tetragonal MnRuRh$_{4}$ [P4/mmm] by r²SCAN => electrons per atom (filled shells, Mn 3d) 5.5, band centre from the Fermi level (filled shells, Mn 3d) -3.03 eV, electrons per atom (filled shells, Ru 4d) 7.1, band centre from the Fermi level (filled shells, Ru 4d) -3.18 eV, electrons per atom (filled shells, Rh 4d) 8.2, band centre from the Fermi level (filled shells, Rh 4d) -2.99 eV
Sr2LuPaO6 [P21/c] by r²SCAN => electrons per atom (filled shells, Pa 5f) 1.5, band centre from the valence band top (filled shells, Pa 5f) -1.59 eV, electrons per atom (filled shells, O 2p) 4.9, band centre from the valence band top (filled shells, O 2p) -1.79 eV
tetragonal CuAuGa$_{2}$S$_{4}$ [I$\bar{4}$] by r²SCAN => electrons per atom (filled shells, Ga 4p) 1.7, electrons per atom (filled shells, S 3p) 4.7, band centre from the valence band top (filled shells, S 3p) -4.18 eV
tetragonal BaNiGe$_{3}$ [I4mm] by r²SCAN => electrons per atom (filled shells, Ba 5p) 5.9, band centre from the Fermi level (filled shells, Ba 5p) -13.26 eV, electrons per atom (filled shells, Ni 3d) 8.9, band centre from the Fermi level (filled shells, Ni 3d) -1.89 eV, electrons per atom (filled shells, Ge 4s) 1.6, band centre from the Fermi level (filled shells, Ge 4s) -8.21 eV